Simulation summary

* a-InGaZnO$_4$ (low density, 4.75 g/cc), In atom (neighbours O at 2.10, 2.11, 2.15, 2.19 and 2.22 Å; nearest metal Ga at 3.01 Å; 7.28 Å from the defect) at an O vacancy holding one H (charge 0; as H on metal; the missing O was bonded to 1 Ga and 3 Zn; nearest metals Ga at 1.6 Å, Zn at 1.8 Å, Zn at 2.2 Å, Zn at 3.7 Å and Zn at 3.8 Å): HSE06 on r²SCAN geometries (remark: a learned potential made the glass; this form is never the stable one in HSE06) s-orbital spin population in the atom's PAW sphere 0.003 electrons, p-projected spin density integrated over the atomic PAW sphere 0.001 electrons, d contribution to the atomic spin moment inside the PAW sphere 0.000 electrons
* Ga-Zn-O in the amorphous phase (Ga:Zn at. ratio 5:1), Ga atom (neighbours O at 1.80, 1.88 and 1.88 Å; nearest metal Ga at 2.67 Å; 1.84 Å from the defect) with the most spin in its sphere at an O vacancy holding one H (charge 0; as H on metal; the missing O was bonded to 3 Ga; nearest metals Ga at 1.5 Å, Ga at 1.8 Å, Ga at 2.1 Å, Ga at 3.2 Å and Ga at 3.7 Å): DFT (r2SCAN) (remark: a learned potential made the glass; this form is never the stable one in HSE06) s-orbital spin population in the atom's PAW sphere 0.083 electrons, p-projected spin density integrated over the atomic PAW sphere 0.107 electrons, d contribution to the atomic spin moment inside the PAW sphere 0.011 electrons